First-principles data

At the DFT-PBEsol level, the band of the wag of SiH2 bonded to two Si (2 modes per cell) at the reacting site before the step H* + H* → H2(g) (with one atom from each of two neighbouring top atoms that aren't dimerised (SiH-H and SiH-H); each site atom also has an outer H) on hydrogen-terminated Si(001) 2×1 surface (2.4 nm² surface cell) (remark: not checked against measurements; rough, from few k-points) shows a per-cell infrared absorption intensity summed over x and y in the surface plane of 1600 km/mol.